According to r2SCAN meta-GGA, orthorhombic Cs2Be3S4 (Ibam, orthorhombic) has a mean Bader effective charge QB of Cs of 0.80 e, a mean Bader effective charge QB of Be of 1.68 e and a mean Bader effective charge QB of S of -1.66 e.
At the r2SCAN meta-GGA level, rhombohedral Sr3Pt7Sn2 (R-3m, rhombohedral) shows a mean Bader effective charge QB of Sr of 1.40 e, a mean Bader effective charge QB of Pt of -0.79 e and a mean Bader effective charge QB of Sn of 0.66 e.
At the r2SCAN meta-GGA level, triclinic Mg3In6Sn2 (P1, triclinic) shows a ρ of 5.97 g/cc.
At the HSE06 hybrid DFT level, SrCo2Ge2 (I4/mmm) shows a calculated bandgap energy of 0.0 eV.
At the r2SCAN meta-GGA level, tetragonal Pd12Pt3In (P4/mmm, tetragonal) shows a density of states at the Fermi level of 1.37 per eV per atom.
According to r2SCAN+rVV10, HgBe2In2Cl6 (P-1) has an average volume per atom of 25 Å^3/atom.
According to r2SCAN+SOC, triclinic C6H16Cl4N2O4Pd (P-1, triclinic) has a band gap Eg including spin-orbit coupling (r2SCAN) of 2.07 eV.
According to r2SCAN+rVV10, rhombohedral La2GeTe (R-3m, rhombohedral) has an electric field gradient Vzz at La of 0.33 ×10²¹ V/m², a η of the EFG at La of 0.00, an unsigned quadrupole coupling constant (QCC) of La of 1.65 MHz, a La NQR frequency ν_NQR (highest line) of 0.354 MHz, an electric field gradient Vzz at Ge of 1.16 ×10²¹ V/m² and a η of the EFG at Ge of 0.00.
At the r2SCAN meta-GGA level, orthorhombic Y6GaAl5 (Cmmm, orthorhombic) shows a Drude plasma frequency of 3.66 eV, a root-mean-square Fermi velocity of 5.96 ×10⁵ m/s, a ρ0 × λ of 23.5 ×10⁻¹⁶ Ω m², a plasma frequency along the direction where it is lowest of 3.65 eV, a plasma frequency along the direction where it is highest of 3.67 eV and a best-axis ρλ of 23.3 ×10⁻¹⁶ Ω m².
According to r2SCAN meta-GGA, NiPt2 (Cmcm) has a Ni–Pt nearest-neighbor distance of 2.63 angstrom.
According to r2SCAN meta-GGA, Mg2Zn6Ga (P-3m1) has a density of states at the Fermi level of 0.21 per eV per atom.
According to r2SCAN meta-GGA, trigonal BaSrZnF6 (P-31c, trigonal) has an unsigned quadrupole coupling constant (QCC) of Sr of 54.2 MHz, a Sr NQR frequency ν_NQR (highest line) of 9.04 MHz, an electric field gradient Vzz at Zn of 0.33 ×10²¹ V/m², a η of the EFG at Zn of 0.00, an unsigned quadrupole coupling constant (QCC) of Zn of 0.971 MHz and a Zn NQR frequency ν_NQR (highest line) of 0.291 MHz.
According to HSE06 hybrid DFT, rhombohedral NiTi4(PO4)6 (R-3, rhombohedral) has a calculated minimum direct band gap of 4.34 eV.
At the r2SCAN meta-GGA level, tetragonal Ca2Rh5InSi2 (P4/mbm, tetragonal) shows a 4d-projected electron count per Rh site in the occupied bands of 8.6, a centre of gravity of the occupied Rh 4d states with respect to the Fermi energy of -2.57 eV, a 5s-projected electron count per In site in the occupied bands of 1.1, a centre of gravity of the occupied In 5s states with respect to the Fermi energy of -6.22 eV, a 5p-projected electron count per In site in the occupied bands of 2.3 and a centre of gravity of the occupied In 5p states with respect to the Fermi energy of -2.87 eV.
According to r2SCAN meta-GGA, orthorhombic Sc2RhB6 (Pbam, orthorhombic) has a Drude plasma frequency of 2.41 eV, a root-mean-square Fermi velocity of 2.56 ×10⁵ m/s, a ρ0 × λ of 24.2 ×10⁻¹⁶ Ω m², a plasma frequency along the direction where it is lowest of 2.33 eV, a plasma frequency along the direction where it is highest of 2.54 eV and a best-axis ρλ of 22.6 ×10⁻¹⁶ Ω m².
According to r2SCAN+rVV10, PtTe2 (R-3m) has an elastic constant C11 of 122 GPa, an elastic constant C12 of 49.6 GPa, an elastic constant C13 of 12.2 GPa, an elastic constant C33 of 40.3 GPa, an elastic constant C44 of 7.9 GPa and an elastic constant C14 of 2.2 GPa.